Calculated properties

Formula & System & Method & Remark & Result \\
\hline
amorphous Si3N4 with 4.3 NH2 and 4.3 NH per nm² & reaction N-H* + MoO2Cl2 → N-MoO2Cl* + HCl at a full inhibitor layer of 1,2,4-triazole (bound by triazole + NH2* → C2H2N3* + NH3; 3.4 per nm²), less one molecule per cell,, 1.16 nm² cell, gas at 10 Pa & transition-state theory on r2SCAN+rVV10 & not checked against measurements; its edge-sharing tetrahedra may be unusually reactive; one patch of a glass that a learned potential made; the slab has a lower form; with estimated vibrations & log10 of the site-normalised net rate (s⁻¹) at 250 °C, parallel reactions not considered -3.5; log10 of the site-normalised net rate (s⁻¹) at 400 °C, parallel reactions not considered -2.6; log10 of the site-normalised net rate (s⁻¹) at 550 °C, parallel reactions not considered -2.3 \\
clean W(110) surface & reaction HfCp(NMe2)3 → C11H22HfN3* + H* (by C-H scission; HfCp(NMe2)3 = (cyclopentadienyl)tris(dimethylamido)hafnium) at a full inhibitor layer of CF3COOH (bound by CF3COOH → C2OF3* + O* + ½ H2; 3.4 per nm²), supercell area 1.48 nm², p$_{gas}$ = 10 Pa & transition-state theory on r2SCAN+rVV10 & not checked against measurements; a product has no bond to the surface, and might desorb; assumes that the H is carried off; the adsorbed precursor is ionized, so this holds only at about one per cell; with estimated vibrations & log10 of the site-normalised net rate (s⁻¹) at 150 °C, parallel reactions not considered 4.1; log10 of the site-normalised net rate (s⁻¹) at 250 °C, parallel reactions not considered 4.1; log10 of the site-normalised net rate (s⁻¹) at 350 °C, parallel reactions not considered 4.0 \\
amorphous SiO2 with 4.1 OH per nm² & reaction OH* + Si(nBu)(OH)3 → C4H11O3Si* + H2O (Si(nBu)(OH)3 = butyltrihydroxysilane), 1.45 nm² cell, gas at 10 Pa & transition-state theory on HSE06-D3(BJ)//r2SCAN+rVV10 & r2SCAN+rVV10 missed its lab check on sticking probabilities; one patch of a glass that a learned potential made; the adsorbed and transition states count from slightly different forms of the surface; the reference surface relaxed to a lower form; the slab has a lower form; with estimated vibrations & log10 of the site-normalised net rate (s⁻¹) at 150 °C, parallel reactions not considered -3.0; log10 of the site-normalised net rate (s⁻¹) at 250 °C, parallel reactions not considered -2.5; log10 of the site-normalised net rate (s⁻¹) at 350 °C, parallel reactions not considered -2.5; log10 of the site-normalised net rate (s⁻¹) at 450 °C, parallel reactions not considered -2.6 \\
clean Ru(0001) surface & reaction MoCl5 → MoCl4* + Cl* at a full inhibitor layer of ethanol (bound by EtOH → C2H5O* + ½ H2; 5.7 per nm²), less one molecule per cell,, supercell area 1.57 nm², p$_{gas}$ = 10 Pa & transition-state theory on optB88-vdW//r2SCAN+rVV10 & not checked against measurements; an unconfirmed saddle; the inhibitors move aside, over an unknown barrier; the product can fall back, so it assumes a further step that takes 1 s; with estimated vibrations & log10 of the site-normalised net rate (s⁻¹) at 250 °C, parallel reactions not considered -5.0; log10 of the site-normalised net rate (s⁻¹) at 400 °C, parallel reactions not considered -3.8; log10 of the site-normalised net rate (s⁻¹) at 550 °C, parallel reactions not considered -2.9 \\
clean TiN (100) facet & reaction Ru(EtCp)(dmpd) → Ru(EtCp)* + dmpd* (Ru(EtCp)(dmpd) = (2,4-dimethylpentadienyl)(ethylcyclopentadienyl)ruthenium) at a full inhibitor layer of butanethiol (bound by BuSH → C4H9S* + ½ H2; 5.6 per nm²), supercell area 1.78 nm², p$_{gas}$ = 10 Pa & transition-state theory on r2SCAN+rVV10 & not checked against measurements; a surface atom is drawn up, over an unknown barrier; from a constrained structure, not a true saddle; its electronic state is in doubt; the final products' energy is unknown; the inhibitors move aside, over an unknown barrier; the reference layer relaxed to a lower form; the top may be a constrained point on the way into the layer; with estimated vibrations & log10 of the site-normalised net rate (s⁻¹) at 150 °C, parallel reactions not considered -91.3; log10 of the site-normalised net rate (s⁻¹) at 250 °C, parallel reactions not considered -74.1; log10 of the site-normalised net rate (s⁻¹) at 350 °C, parallel reactions not considered -62.3 \\
amorphous HfO2 with 6.7 OH per nm² & reaction Hf(NMe2)4 → HfC8H24N4(H)* (in which the surface's O-H bond parts, with what it took from the surface in brackets; Hf(NMe2)4 = tetrakis(dimethylamido)hafnium) at a full inhibitor layer of hexamethyldisilazane (bound by SiMe3(NHSiMe3) + H* → SiC3H9* + SiC3H11N; 2.5 per nm²), less one molecule per cell,, 1.19 nm² cell, gas at 10 Pa & transition-state theory on r2SCAN+rVV10 & not checked against measurements; a product has no bond to the surface, and might desorb; one patch of a glass that a learned potential made; the product can fall back, so it assumes a further step that takes 1 s; with estimated vibrations & log10 of the site-normalised net rate (s⁻¹) at 150 °C, parallel reactions not considered -10.5; log10 of the site-normalised net rate (s⁻¹) at 250 °C, parallel reactions not considered -12.5; log10 of the site-normalised net rate (s⁻¹) at 350 °C, parallel reactions not considered -13.8 \\
amorphous Al$_{2}$O$_{3}$ with 7.2×10¹⁴ OH/cm² & reaction [C6H4N3]* + Mo(CO)6 → [C6H4N3]Mo(CO)5* + CO at a full inhibitor layer of benzotriazole (bound by benzotriazole + OH* → C6H4N3* + H2O; 3.6 per nm²), supercell area 1.11 nm², p$_{gas}$ = 10 Pa & transition-state theory on HSE06-D3(BJ)//r2SCAN+rVV10 & not checked against measurements; one patch of a glass that a learned potential made; the slab has a lower form; with estimated vibrations & log10 of the site-normalised net rate (s⁻¹) at 150 °C, parallel reactions not considered -16.0; log10 of the site-normalised net rate (s⁻¹) at 250 °C, parallel reactions not considered -13.0; log10 of the site-normalised net rate (s⁻¹) at 350 °C, parallel reactions not considered -10.9 \\
bare Cu(111) & reaction nPrCOOH → C4H7O2* + H* (by O-H scission; nPrCOOH = butanoic acid), 0.88 nm² cell, gas at 10 Pa & transition-state theory on r2SCAN+rVV10 & this method missed its lab check on sticking probabilities; assumes that the H is carried off & log10 of the site-normalised net rate (s⁻¹) at 150 °C, parallel reactions not considered 3.5; log10 of the site-normalised net rate (s⁻¹) at 250 °C, parallel reactions not considered 2.9; log10 of the site-normalised net rate (s⁻¹) at 350 °C, parallel reactions not considered 2.5; log10 of the site-normalised net rate (s⁻¹) at 450 °C, parallel reactions not considered 2.2 \\
clean Mo(110) surface & reaction MoO2Br2 → MoO2Br* + Br* at a full inhibitor layer of bis(dimethylamino)dimethylsilane (bound by SiMe2(NMe2)2 → SiC6H17N2* + ½ H2; 2.0 per nm²), supercell area 1.54 nm², p$_{gas}$ = 10 Pa & transition-state theory on optB88-vdW//r2SCAN+rVV10 & not checked against measurements; from a constrained structure, not a true saddle; the adsorbed precursor is ionized, so this holds only at about one per cell; the inhibitors move aside, over an unknown barrier; the rate leaves out the wait in a deeper state, so may be far too fast; the top may be a constrained point on the way into the layer; with estimated vibrations & log10 of the site-normalised net rate (s⁻¹) at 250 °C, parallel reactions not considered 4.1; log10 of the site-normalised net rate (s⁻¹) at 400 °C, parallel reactions not considered 4.1; log10 of the site-normalised net rate (s⁻¹) at 550 °C, parallel reactions not considered 4.0 \\